1. decomposition of surface-bound BH3 to surface-bound BH2 and hydrogen adatom on Ru(10-11): harmonic transition-state theory on r2SCAN+rVV10//rev-vdW-DF2 (remark: the same calculation in rev-vdW-DF2 missed its lab check on barriers) log10 of the forward rate constant in s⁻¹ (200 °C) 13.0, log10 of the forward rate constant in s⁻¹ (300 °C) 13.1, log10 of the forward rate constant in s⁻¹ (400 °C) 13.1, log10 of the backward rate constant in s⁻¹ (300 °C, per site at unit coverages) 7.7, log10 of the reaction probability per collision from the gas (300 °C) 0.0
2. the reaction CCHCHCCHC* → CHCCHCHC* + C* on Rh(111) precovered with 4.0 N per nm², 1.01 nm² cell: harmonic transition-state theory on rev-vdW-DF2 (remark: this method missed its lab check on clean surfaces' barriers; the layer rearranges into a higher form than its reference, and a lower one may exist) log10 of the forward rate constant in s⁻¹ (200 °C) -2.0, log10 of the forward rate constant in s⁻¹ (300 °C) 0.8, log10 of the forward rate constant in s⁻¹ (400 °C) 2.7, log10 of the backward rate constant in s⁻¹ (300 °C, per site at unit coverages) 2.5
3. decomposition of surface-bound CH2CH2I to surface-bound CH2ICH and hydrogen adatom on Mo(110): harmonic transition-state theory on rev-vdW-DF2 (remark: this method missed its lab check on barriers; a reactant or product has no intact minimum) log10 of the forward rate constant in s⁻¹ (200 °C) 9.3, log10 of the forward rate constant in s⁻¹ (300 °C) 10.0, log10 of the forward rate constant in s⁻¹ (400 °C) 10.5
4. CH2C(C)CCH* → CH2CC* + CHC* on Ru/Si-terminated RuSi(110) with the CsCl structure: harmonic transition-state theory on optB88-vdW//rev-vdW-DF2 (remark: the same calculation in rev-vdW-DF2 missed its lab check on barriers) log10 of the forward rate constant in s⁻¹ (200 °C) 0.7, log10 of the forward rate constant in s⁻¹ (300 °C) 3.1, log10 of the forward rate constant in s⁻¹ (400 °C) 4.8, log10 of the backward rate constant in s⁻¹ (300 °C, per site at unit coverages) 2.8